Computed values

CsKCa2Sb2 (space group P4mm); r²SCAN; electron effective mass 0.64 m_e
ScSi2TaO8 (space group I-4); r²SCAN; computed smallest direct gap 4.120 eV
C2 Ta1 Ti1 (space group R3m, no. 160); LDA; formation energy -0.61 eV/atom
Mg2 S1 Te1 (space group P3m1, no. 156), pressure: 2 GPa; r²SCAN (remark: doubtful: two programs disagree under PBEsol); lattice thermal conductivity along the c axis at 300 K 9.756 W/(m K)
Cu3 In1 O2 (space group R-3m, no. 166); GGA-PBEsol; elastic constant C33 85.05 GPa; elastic constant C44 4.54 GPa; Drude plasma energy (mean over directions) 1.684 eV; Drude plasma energy (in the basal plane) 1.898 eV; Drude plasma energy (along c) 1.142 eV; resistivity times mean free path, ρλ (mean over directions) 91.21 10⁻¹⁶ Ω m²
Co2 Mn1 Y2 (space group Immm, no. 71); r²SCAN; computed band gap 0.00 eV
K3 Rh3 Se5 Te1 (space group Cm, no. 8); HSE; computed band gap 1.66 eV
Ag2 Ba1 S2 Si1 Te2 (space group C2, no. 5); SCAN+rVV10; computed smallest direct gap 0.969 eV
F1 Ir1 S1 (space group P3m1, no. 156), pressure: 4 GPa; GW (G0W0@r²SCAN); computed band gap 2.19 eV
La2O2BrI (space group P4mm); HISS+SOC; computed band gap 4.97 eV
As1 In2 N1 (space group P3m1, no. 156); rSCAN; computed band gap 0.00 eV
La2CuPS5 (space group Ima2); GGA-PBEsol; computed smallest direct gap 1.526 eV